DFT results

| crystal | symmetry | case | expt. | method | remark | result |
|---|---|---|---|---|---|---|
| Mg2PI | R3m | - | - | PBEsol | - | wavenumber of the lowest-lying optical phonon at the Brillouin zone centre (negative if imaginary) 40.86 cm⁻¹; orientationally averaged electronic relative permittivity ε_r,∞ 7.505; zero-frequency electronic refractive index (directional average) 2.740 |
| δ-Al3Pd2 | - | - | - | HSE06 | - | mean atomic volume 16 Å3/atom |
| SnInPd6 | Fm-3m | - | - | WC | - | density of electronic states g(E) within roughly 0.2 eV on either side of the Fermi level 0.645 states/eV per atom |
| PdPt2Co | P4/mmm | - | - | r2SCAN+SOC | - | density of electronic states g(E) within roughly 0.2 eV on either side of the Fermi level 0.863 states/eV per atom; largest single-site spin moment (m_max) 2.196 μB; max. abs. orbital moment on a single atom 0.072 μB |
| InAlN2 | P3m1 | - | Al0.5In0.5N (alloy, wurtzite, P63mc): optical gap 2.56 eV (film, sputtered on sapphire, degenerate n-type 10^20-10^21 cm-3, Burstein-Moss shifted) | r2SCAN0 | - | calculated energy band gap 3.1 eV |
| Sn2Pb3S3Se2 | R3m | at 0.5 GPa | - | r2SCAN | - | lattice parameter a 4.224 Å; c lattice constant 51.79 Å; density 6.931 g/cm^3; volumetric change -0.845 % |
| AuCs2I | R3m | - | - | SCAN+rVV10 | - | mean atomic volume 51 Å3/atom |
| MoHfSe4 | C2/m | - | - | HSE06 | - | density of electronic states g(E) within roughly 0.2 eV on either side of the Fermi level 0.155 states/eV per atom; spin polarization near E_F 85.50 %; largest single-site spin moment (m_max) 1.883 μB |
| NbTaTi2Ge2 | P-4m2 | - | - | HSE06 | - | wavenumber of the lowest-lying optical phonon at the Brillouin zone centre (negative if imaginary) 110.5 cm⁻¹ |
| Al3Fe2 | P-3m1 | - | - | HISS | - | magnetization M 0.0 μB per atom |
| AgNi2Ta | P4/mmm | - | - | LDA | - | calculated energy band gap 0.0 eV |
| AuCs3IBr | Imm2 | - | - | HSE06 | - | density 4.122 g/cm^3; mean nearest-neighbour (NN) spacing 3.709 Å; average distance between I and its 6 nearest neighbours 3.845 Å; average distance between Br and its 6 nearest neighbours 3.725 Å |
| ScPd2Cu | P4/mmm | - | - | HSE12s | - | density of electronic states g(E) within roughly 0.2 eV on either side of the Fermi level 0.292 states/eV per atom |
| Cd4ZnS2Te3 | R3m | - | - | PET-MAD-S 1.6 (machine-learned potential) | - | ΔH_f -0.7 eV atom⁻¹ |
| AgZn2Nb | P4/mmm | on the lattice of NbAu2Ag | - | PBEsol | - | density of electronic states g(E) within roughly 0.2 eV on either side of the Fermi level 0.439 states/eV per atom; Fermi-surface average of v_F 5.612 10⁵ m/s; isotropically averaged Drude plasma energy 5.361 eV; intraband plasma frequency ω_p (E ∥ ab) 5.803 eV; c-axis Drude plasma frequency 4.345 eV; directionally averaged resistivity–mean free path product 11.95 10⁻¹⁶ Ω m² |
| CaZn4 | I4/mmm | - | - | MS1 | - | mean atomic volume 19 Å3/atom |
| HfZrB4 | Immm | - | - | MACE-MPA-0 (machine-learned potential) | - | mean atomic volume 10 Å3/atom |
| KAgO | P4/nmm | - | - | revPBE0 | - | calculated smallest valence-to-conduction band gap at the same k-point 1.956 eV |
| lithium metathioborate | I-42d | - | - | rMS-RPBEl | - | ΔH_f -0.8 eV atom⁻¹ |
| Zr2NTe | P6_3/mmc | - | - | TM | - | ΔH_f -1.3 eV atom⁻¹ |
| In2Al2N3As | Cm | - | - | PET-OMat-S (machine-learned potential) | - | Γ-point frequency of the computational cell's topmost phonon branch 609.7 cm⁻¹ |
| WBaAs3 | C2/m | - | - | optB86b-vdW | doubtful: it includes the strain energy of another functional's geometry | ΔH_f -0.2 eV atom⁻¹ |
| arsenic triselenide | C2/m | -1% uniaxial strain along [010] | - | r2SCAN+D3(BJ) | without LO-TO splitting | maximum zone-center phonon frequency (no LO-TO splitting) 255 cm⁻¹ |
| chalcopyrite cadmium silicon phosphide | - | +1.5% uniaxial strain along [100], other dimensions held | unstrained CdSiP2 (chalcopyrite, I-42d): smallest direct gap 2.75 eV (300 K, electroreflectance) | LDA | - | calculated smallest valence-to-conduction band gap at the same k-point 1.188 eV |